Calculated properties

According to r²SCAN, InMnLaTe3 in Cmcm has a mean Mn spin moment together with the spin it induces in its surroundings of 4.91 Bohr magnetons.